| Compound | Symmetry | System | Method | Remark | Result |
|---|---|---|---|---|---|
| amorphous InGaZnO_x (In/Ga/Zn molar ratio 1/3/6) | - | 11 O atoms (those within 4 Å of the defect) at an O vacancy (charge +2; the missing O was bonded to 1 Ga and 2 Zn; nearest metals Zn at 1.8 Å, Ga at 2.4 Å, Zn at 2.5 Å, Zn at 2.7 Å and Ga at 2.8 Å) | r²SCAN | not checked against measurements; a learned potential made the glass; includes a lasting rearrangement of the glass; without the cell's charged background, about 0.2 eV higher per unit of positive charge | mean initial-state O 1s binding-energy shift (relative to the same atoms without the defect) 0.14 eV |
| cubic lanthanum oxide | - | C incorporated on the La sublattice, 24d Wyckoff site with 6 oxygen neighbors, average site–O distance 2.45 Å | DD-RSH-CAM | - | distance from the C atom to its nearest neighbour, O (charge +1) 1.27 Å; displacement of the C atom from the lattice site (charge +1) 1.66 Å; distance from the C atom to its nearest neighbour, O (charge -1) 1.28 Å; displacement of the C atom from the lattice site (charge -1) 1.95 Å |
| amorphous In-Ga-Zn oxide (In:Ga:Zn = 2:3:1) | - | O atom (bonded to 1 In, 1 Ga and 2 Zn at 1.86 to 2.29 Å), defect-free, quenched sample 5 | HSE06 on r2SCAN geometries | such values missed their lab check; a learned potential made the glass | quadrupole coupling C_Q of ¹⁷O 2.01 MHz |
| diamond cubic silicon | Fd-3m | Ga-S pair (Ga(Si)–S(Si)), charge 0, spin 1/2, about C3v symmetry, nucleus: Si with 3 Si at 2.35 Å and 1 S at 2.39 Å, with the most spin, mean of 3 alike | PBEsol on HSE06 geometries | probably depends on the cell's size | net spin on the atom (in its Voronoi cell) 0.088 electrons |
| the reaction Sc(MeCp)3* → Sc(cyclo[C(CH2)CHCHCHCH])(MeCp)2* + H* on Sc/Si-terminated ScSi(010) (axes c < a < b) | - | - | harmonic transition-state theory on RPBE//rev-vdW-DF2 | - | log10 of the reaction probability per collision from the gas (300 °C) -15.0 |
| corundum (alumina) | - | Be incorporated on the Al sublattice, charge 0, spin 1/2, about C1 symmetry, nucleus: Al with 6 O at 1.86 to 2.00 Å, 2.0 Å from the atom with the most spin | DD-PBE0 on HSE06 geometries | - | quadrupole coupling eQVzz/h of ²⁷Al 4.28 MHz; net spin on the atom (in its Voronoi cell) -0.006 electrons |
| Zn-doped GaP (F-43m, 6.25% of Ga sites substituted, 1.5×10²¹ cm⁻³) | - | neutral dopants arranged periodically, fixed undoped r2SCAN cell, without spin-orbit interaction | r²SCAN | the same calculation in HSE06 missed its lab check | theoretical change in the band gap on doping (between the host-like band edges) -0.024 eV |
| amorphous InGaZnO_x (In/Ga/Zn molar ratio 4/1/1) | - | O atom (bonded to 2 In and 1 Ga; 3.82 Å from the defect) at interstitial H (charge -1; as a hydroxyl; nearest metals Zn at 2.3 Å, In at 2.6 Å, In at 2.6 Å, Zn at 2.9 Å and In at 3.0 Å) | r²SCAN | such values missed their lab check; a learned potential made the glass; it may ionize in a larger cell; metals trap two of the electrons, and in HSE06 such forms are almost never as stable as charge +1 | quadrupole coupling C_Q of ¹⁷O 4.36 MHz; field-gradient asymmetry η 0.64 |